{"compound": "corundum (aluminum(III) oxide)", "system": "O self-interstitial adjacent to a Cl-on-O substitution, charge +1, atom: Cl with 4 Al at 2.17 to 2.30 Å and 8 O at 2.65 to 2.80 Å, part of the defect", "method": "DFT (r2SCAN)", "ground-state Bader charge of Cl [e]": -0.90}
{"compound": "Y-substituted wurtzite Al0.67Sc0.33N (16.7% cation-site substitution)", "system": "cell and ions relaxed to zero stress, single Al24Sc16Y8N48 SQS cell", "method": "r2SCAN+rVV10", "effective coordination of Al atoms": 3.9, "average length of bonds to Al [Å]": 1.920, "effective coordination of Sc atoms": 4.0, "average length of bonds to Sc [Å]": 2.102, "effective coordination of Y atoms": 4.1, "average length of bonds to Y [Å]": 2.234}
{"compound": "intermediate in the aqueous cleavage of the Sn-N bond of Sn(OH)3-NHSn(OH)3 (a cluster model of the oxidised surface of a nitride of Sn) by H2O2 (keeping its O-O bond)", "system": "3 further explicit waters, etchant at 1 mol/L, a path on which the metal first binds the new group; at this point: with the bond whole and a new group other than water on the metal", "method": "B3LYP-D4/C-PCM", "length of the Sn–N bond to the leaving group [Å]": 2.252}
{"compound": "F2 on hydroxylated m-HfO2 (-111) with 2.3 on-top OH, 2.3 bridging OH and 2.3 co-adsorbed H2O molecules per nm²", "system": "coverage 0.76 per nm², reacted: split into 2 × F (on Hf), 1 F-F bond opened", "method": "r2SCAN+rVV10", "remark": "not checked against measurements; other products may be lower", "energy change on reactive adsorption of the gas-phase molecule (negative if exothermic) [eV]": -4.03}
{"compound": "Si0.5Ge0.5(100)(2×1) with two H per dimer (one on each atom)", "system": "etch step (*Ge)(*GeH)(*Si)SiH + H2O2(g) → (*Ge)(*GeH)SiH(OH) + *Si(OH) (H2O2 breaking the Si-Si back bond), Si site, nearest neighbors before the step: H 1.49 Å, Si 2.36 Å, Ge 2.40 Å, Ge 2.45 Å, bond broken: 2.36 Å, cell area: 1.22 nm²", "method": "RPBE//r2SCAN+rVV10", "remark": "not checked against measurements; one random arrangement of the alloy", "reaction energy from separated reactants to product [eV]": -3.30}
{"compound": "Hf0.5Zr0.5O2 with the monoclinic P21/c structure, Lu acceptors on 18.8% of the cation sublattice, O-site vacancies (4.69%) providing charge compensation", "system": "cell and ions relaxed to zero stress, single Hf13Zr13Lu6O61 SQS cell", "method": "DFT (r2SCAN)", "remark": "not checked against measurements; the monoclinic phase is strongly distorted", "minimum pseudocubic lattice parameter [Å]": 5.190, "median of the three pseudocubic lattice parameters [Å]": 5.195, "largest pseudocubic lattice parameter [Å]": 5.334}
{"compound": "the Al vacancy on Al/Lu-terminated L12 Al3Lu(100)", "system": "ideal cut, lowest-energy termination", "method": "RPBE + transition-state theory with r2SCAN vibrations", "remark": "the same calculation in r2SCAN missed its lab check on pure metals' adatoms", "lg D_defect (D in cm²/s, 300 °C)": -21.1, "log10 [δ_sD_s (cm³/s)], 100 °C, stoichiometric compound": -54.1, "log10 [δ_sD_s (cm³/s)], 300 °C, stoichiometric compound": -37.9, "log10 [δ_sD_s (cm³/s)], 400 °C, stoichiometric compound": -33.4}
{"compound": "anatase titanium(IV) oxide", "system": "Fe-on-Ti substitution, charge -1, spin 5/2, about D2d symmetry, nucleus: Fe with 6 O at 1.98 to 2.04 Å, part of the defect and with the most spin", "method": "hybrid DFT (HSE06)", "integrated spin magnetization in the atom's Voronoi volume [electrons]": 4.282, "spin-up minus spin-down s occupation in the atom's PAW sphere [electrons]": 0.012, "net p-electron spin within the atom's projector augmented-wave sphere [electrons]": 0.020, "integrated d spin density inside the atomic PAW sphere [electrons]": 4.214}
{"compound": "O_i in a-In2O3", "system": "peroxide configuration when the defect charge is 0, one O coordinated to In at 2.13 and 2.32 Å, the other to In at 2.18, 2.20 and 2.47 Å", "method": "DFT (r2SCAN)", "remark": "a learned potential made the glass; not checked against measurements, and a related check on crystals missed; a single hole may be bound too weakly; one site in one model; the holes would rather be in the valence band", "charge-state transition level (0/1−) under the CBM [eV]": 1.07, "charge-state transition level (0/1−) referenced to the VBM [eV]": -0.08}
{"compound": "tetragonal lead(II) titanate", "system": "Zn-on-Pb substitution", "method": "hybrid DFT (HSE06)", "sole stable charge state [e]": 0.00}
{"compound": "Sn-doped Mo(100) (one substitutional dopant, site 3.0 Å below the surface)", "method": "rev-vdW-DF2", "Δz of Sn from the topmost clean-surface atoms (positive outward) [Å]": -3.04, "off-center displacement of Sn [Å]": 0.01, "distance from the tin atom to its nearest molybdenum neighbor [Å]": 2.78, "net Bader charge of Sn [e]": -0.09, "maximum host-atom displacement Δr_max [Å]": 0.13}
{"compound": "hydroxylated w-ZnO(0001) with a bridging OH coverage of 5.6 nm⁻²", "system": "surface Zn atom (bonded to 3 O, and to Cl of the adsorbate; 1.3 Å below the adsorbate-free surface's top heavy atom) beside reacted SiCl4 (split into Cl3Si (on O) and Cl (on Zn)), coverage 0.92 × 10¹⁴ cm⁻²", "method": "PBEsol ΔSCF on r2SCAN+rVV10 geometries", "remark": "its lab check passed, but had no case like this; the slab has an unscreened polarization field; the slab's own field lowers the top's lines by roughly 0.2 eV against the substrate's; other products may be lower", "Zn 2p3/2 core-level shift with respect to the substrate line [eV]": 0.02}